First-principles data

beta-Si3N4, rhenium dopant on a silicon site, μ_tot(q = -2) = 1 μB, μ_tot(q = -3) = 0 μB
functional: HISS
remark: one charge is never the lowest (negative U); this method missed its lab check
(−3/−2) level relative to the valence band maximum: 4.32 eV
(−3/−2) level's depth below the conduction band minimum: 2.31 eV

the gas-phase reaction Hf(NMe2)3(OSiH3) → Hf(NMe2)2(OSiH3) + NMe2
functional: PBE0-D3(BJ)
remark: not checked against measurements
bond dissociation enthalpy at 298 K: 373.6 kJ mol⁻¹
reaction entropy at a temperature of 298 K and a pressure of 1 bar: 199 J/(mol K)

balanced reaction 2 RuCl4 + 14 SiH2I2 → Ru2Si3 + 7 SiI4 + 4 SiCl2 + 14 H2 (solid Ru2Si3, all other species gaseous)
functional: ωB97M(2) with measured sublimation enthalpies and rev-vdW-DF2's formation energy of the solid
remark: the same calculation in ωB97M-V missed its lab check
ΔH_rxn(298 K): -8.80 eV

substitutional Si_(1−x)As_x (Fd-3m, x = 3.12%, [As] = 1.5×10²¹ cm⁻³), without spin-orbit coupling, periodic arrangement of neutral dopant atoms, undoped bulk r2SCAN cell dimensions
functional: HSE06 on r²SCAN geometries
remark: this method missed its lab check
EF − EV: 1.455 eV
optical (conductivity) effective mass of electrons: 0.358 m0
Drude plasma frequency: 2.44 eV

gaseous RhH, name: rhodium monohydride
functional: ωB97X-D3(BJ)
E_ZPE: 0.122 eV
ω_harm: 1967 cm-1

(CH3)3CNH2* on Mo(111)
functional: rev-vdW-DF2
remark: this method missed its lab check
chemisorption or physisorption energy (negative if bound): -1.38 eV
formation energy (gas-phase references: CH4, NH3, H2): 1.22 eV

bare TiN(100), N atom (bonded to H and 2 C) of intact adsorbed imidazole, coverage 0.86 per nm²
functional: r²SCAN ΔSCF on r²SCAN+rVV10 geometries
remark: its lab check passed, but had no case like this; the hole is probably overscreened in this small cell; a charge-transfer final state, so the main line may lie higher
binding energy Eb of the nitrogen 1s level with respect to the Fermi energy after calibration to one experimental line: 401.97 eV
ΔBE(N 1s) vs. the substrate peak: 4.75 eV
final-state (screening) contribution to the N 1s binding energy shift from the substrate line: 0.96 eV

Ca and Zr co-doped wurtzite GaN (8.33% and 8.33% of cation sites, respectively), no applied stress, one SQS realization with cell contents Ga40Ca4Zr4N48
functional: r²SCAN+rVV10
remark: not checked against measurements
a: 3.266 Å
c: 5.227 Å

gas-phase ion-pair formation e⁻ + ZnMeBr → ZnMe⁺ + Br⁻ + e⁻
functional: B2GP-PLYP-D3(BJ)//ωB97X-D3(BJ)
remark: not checked against measurements
thermochemical onset at 0 K: 8.08 eV

the (-103) twin boundary in monoclinic HfO2
functional: hybrid DFT (HSE06)
remark: from thin grains and few k-points, so it can be tenths of an eV off; the two grains' band edges are offset, which narrows the gap; a lower structure may exist; may depend on the cell's size
calculated electronic band gap: 5.31 eV
highest occupied level relative to the bulk VBM: 0.18 eV
lowest unoccupied level relative to the bulk CBM: -0.17 eV

InGaZnO4 (P2/m), fluorine interstitial defect complexed with a hydrogen interstitial defect, cation-ordered structure, total magnetic moment 2 μB for q = +2 and 1 μB for q = +1
functional: HISS
remark: the same atoms are lower as another defect; such barriers missed their lab check, and real ones can be far lower
classical thermal barrier for hole capture from the 1D configuration-coordinate model, starting charge state +1: 0.12 eV

partially Cl-substituted Si(111):H (one H per top Si atom, 0.9 H nm⁻² exchanged for Cl), reaction H(surface) + HCl(g) → Cl(surface) + H2(g), cell area 1.15 nm²
functional: HSE06//r²SCAN+rVV10
remark: r2SCAN+rVV10 missed its lab check on metals
mean energy change of the reaction on going from zero to this coverage: -0.67 eV

1,3-diisopropyltriazene adsorbed on α-cristobalite SiO2(101) with 4.9 single silanols per nm², adsorbed as the whole molecule, 0.61 per square nanometre
functional: r²SCAN+rVV10
remark: this method missed its lab check
E_slab+ads − E_slab − E_ads,free: -1.06 eV

amorphous phase of In-Ga-Zn-O with 2:1:1 cation stoichiometry, In atom (bonded to 6 O at 2.09 to 2.34 Å), defect-free, melt-quenched sample 3
functional: DFT (r2SCAN)
remark: such values missed their lab check, which had only other elements; a learned potential made the glass
¹¹⁵In C_Q: -254 MHz
EFG asymmetry parameter η: 0.36

bare W(110) surface, C atom (in C8H23HfN4; bonded to 3 H and N; one of 7 alike) of reacted Hf(NMe2)4 (split into C8H23HfN4 (on W) and H (on W)), coverage = 0.88/nm2
functional: PBEsol ΔSCF on r²SCAN+rVV10 geometries
remark: its lab check passed, but had no case like this; other products may be lower
binding energy Eb of the carbon 1s level with respect to the Fermi energy after calibration to one experimental line: 285.49 eV

alpha-Al2O3, nitrogen dopant on an oxygen site complexed with an aluminum vacancy, charge -3, spin 1/2, about C1 symmetry, nucleus: O with 3 Al at 1.76 to 1.85 Å, 2.7 Å from the atom with the most spin
functional: r²SCAN on HSE06 geometries
remark: in a test radical the isotropic part was over 25% off the all-electron value
Fermi contact hyperfine coupling a_iso of ¹⁷O: -9.23 MHz
b(¹⁷O) in A∥ = a + 2b: -3.16 MHz

COS adsorbed on the clean Si-Co-Si-terminated CoSi2(111) surface, coverage 0.91 per nm², reacted: split into CO (on Co) and S (on Co and Si), 1 S-C bond opened
functional: r²SCAN+rVV10
remark: not checked against measurements; other products may be lower
reactive adsorption energy relative to the gas-phase molecule (negative = exothermic): -2.66 eV

zinc-blende SiC, hydrogen interstitial defect, 3C, q = 0, S = 1/2, approx. Cs point group
functional: r²SCAN on HSE06 geometries
remark: this charge is never the stable one; the cell is far too small for this state
total spin population on the C atoms: 0.23 electrons
total spin population on the H atoms: 0.02 electrons
total spin population on the Si atoms: 0.76 electrons

2H-AlN, scandium dopant on an aluminum site, most stable configuration of each charge state
functional: hybrid DFT (HSE06)
remark: not checked against measurements
V_rel (q = 0): 7.0 Å³
biaxial strain coefficient of the formation energy, (001) plane, tensile strain positive, charge state q = 0: -180 meV/%
strain derivative of the defect formation energy under uniaxial tension along [100], charge state 0: -64 meV/%

hydroxylated MgO(111), with 13.1 bridging OH per nm², surface Mg atom (bonded to 5 O, and to F of the adsorbate; 1.1 Å below the adsorbate-free surface's top heavy atom; one of 3 alike) beside reacted HF (split into F (on Mg) and H2O (with OH from the slab, with no bond to the surface)), coverage 1.09 per nm²
functional: r²SCAN ΔSCF on r²SCAN+rVV10 geometries
remark: its lab check passed, but had no case like this; its calibration, in a metal, may not carry over; other products may be lower
binding energy Eb of the magnesium 2p3/2 level with respect to the vacuum level of the surface without adsorbates (calibrated to one measured line): 51.81 eV

Ti(C2H5)Br3(a) → Ti(C2H4)Br3(a) + H(a) on the Al-terminated (110) face of Al3Ti
functional: rev-vdW-DF2
remark: this method puts whole depositions too far uphill
reaction energy at infinite separation of the adsorbed species: 0.36 eV

wurtzite GaN (P6_3mc), lithium interstitial defect, +1 charge state, 1 × 10²⁰ defects per cm³, excluding scattering by free carriers, isotropic average
functional: r²SCAN + T-matrix and Boltzmann transport
remark: this method missed its lab check on dopants that give free carriers; the defect's scattering is probably a little low
κL (300 K, massless defect, IFC perturbation only): 164 W/m·K

calcium- and tantalum-doped TiO2 anatase (1 Ca and 2 Ta in place of titanium in 8 formula units), energetically preferred among sampled configurations, mechanically free, P1 structure, axes a ≤ b of the anatase parent cell
functional: DFT (LDA)
remark: the same calculation in PBEsol on the r2SCAN+rVV10 structure missed its lab check
optical dielectric constant ε_opt (E ∥ a): 5.93
ion-clamped dielectric constant along b: 5.77
ε∞ along c: 5.29

pristine Ru(0001), reaction CoCp(CO)2 → Co(C5H5)(CO)* + CO* (CoCp(CO)2 = dicarbonyl(cyclopentadienyl)cobalt) at a full inhibitor layer of (dimethylamino)trimethylsilane (bound by SiMe3(NMe2) → SiC5H14N* + ½ H2; 1.9 per nm²), less one molecule per cell,, surface cell area 1.57 nm², p = 10 Pa
functional: transition-state theory on rev-vdW-DF2//r²SCAN+rVV10
remark: not checked against measurements; its electronic state is in doubt; with estimated vibrations
log10 of the net turnover frequency in s⁻¹ at 150 °C, neglecting competing reactions: 4.3
log10 of the net turnover frequency in s⁻¹ at 250 °C, neglecting competing reactions: 4.2
log10 of the net turnover frequency in s⁻¹ at 350 °C, neglecting competing reactions: 4.2

zinc-blende BP, magnesium dopant on a boron site, defects of charge -1 at 1 × 10²⁰ cm⁻³, no scattering by free electrons or holes
functional: HSE06 (partly with r²SCAN force constants) + T-matrix and Boltzmann transport
remark: the same calculation in r2SCAN missed its lab check on dopants that give free carriers
κ_lat at 300 K with the defects modeled as pure mass disorder: 432 W/m·K
LTC at 300 K with the defect modelled solely by changes in interatomic force constants: 189 W/m·K

initially bare Ni(110), after adsorbing 23.6 H per nm², 0.68 nm² cell
functional: r²SCAN+rVV10
remark: its electronic state is in doubt
number of broken back bonds per cell: 0.0

the product complex of the gas-phase abstraction MoO2Cl2 + SiH3 → MoO2Cl + SiH3Cl, doublet
functional: r²SCAN-D4//ωB97X-D3(BJ)
remark: not checked against measurements
ΔH(298 K) relative to separated reactants: -61.6 kJ mol⁻¹

β-Ga2O3 (C2/m), Tc on Ga's site, on the Ga site with 6 O neighbours at a mean 2.00 Å, net spin 3 μB at charge +1 and 2 μB at charge 0
functional: DFT (r2SCAN)
remark: such energies were too low in their lab check
vertical optical ionization energy, electron to the conduction band, initial charge state 0: 0.92 eV

1,2,4-triazole adsorbed on bare θ-TaN(0001), ending in Ta, adsorbed as the whole molecule, 1.12 per square nanometre
functional: vdW-DF2
remark: the surface is metastable, as it has a lower form
closest bonding distance of adsorbate N to surface Ta: 2.19 Å

amorphous phase of In-Ga-Zn-O with 1:2:1 cation stoichiometry, In atom (bonded to 5 O; to 6 O without the defect; 2.87 Å from the defect) at an O vacancy (charge +2; the missing O was bonded to 1 In, 1 Ga and 1 Zn; nearest metals Zn at 2.1 Å, Ga at 2.7 Å, In at 2.9 Å, Zn at 3.4 Å and Ga at 3.5 Å)
functional: DFT (r2SCAN)
remark: such values missed their lab check, which had only other elements; a learned potential made the glass; includes a lasting rearrangement of the glass
¹¹⁵In C_Q: 363 MHz
EFG asymmetry parameter η: 0.40

acid dissociation [VO2F(OH)]⁻ ⇌ [VO3F]²⁻ + H⁺ in aqueous solution
functional: r²SCAN-D4/SMD//B3LYP-D4 with no outer waters and a literature proton hydration energy
remark: the same calculation in ωB97M-V/SMD missed its lab check; the method's mean absolute error on like measurements is 4.0 log units
acid ionization constant (pK_a) at 25 °C: 13.4

gaseous Zn(OEt), name: ethoxozinc
functional: binary-encounter-Bethe (BEB) theory on Hartree-Fock orbitals with an ωB97M-V threshold
remark: not checked against measurements
maximum total EI cross section: 9.80 Å²
incident electron energy at maximum ionization cross section: 82 eV